When AgKBr2 (space group P4/mmm) is calculated with LDA (remark: doubtful: it includes the strain energy of another functional's geometry), the ΔE_mix vs. Fm-3m AgBr and Fm-3m KBr is 103.0 meV per atom.